Q: What does DFT-PBEsol give for NaRbSe (space group P4/nmm)?
A: The static ε<sub>r</sub> is 8.6.